crystal  space group  system  functional  remark  equilibrium activation energy of diffusion by Ti vacancies, from its most stable site (Ti-rich) [eV]  equilibrium activation energy of diffusion by Ti vacancies, from its most stable site (B-rich) [eV]
titanium diboride (TiB$_2$)  P6/mmm  cadmium impurity atoms dissolved, chemical potentials bounded by the elemental phases or spontaneous vacancy formation, competing compounds not considered  RPBE on r2SCAN geometries  the same calculation in r2SCAN missed its lab check; may not be converged with the cell's size; this route is in doubt  10.03  6.92